Simulation summary

According to DFT (PBEsol), Ga8P3As5 (space group Cm) has a computed widest gap near the Fermi level of 0.871 eV and a computed gap between filled and empty levels of 0.871 eV.

According to SevenNet-l3i5 (machine-learned potential), a neutral cobalt monovacancy (VCo) (next to 9 Co and 3 Zn) in hexagonal Co3Zn (space group P-6m2) (Zn-rich limit, 36-atom supercell) has a formation energy of 1.27 eV.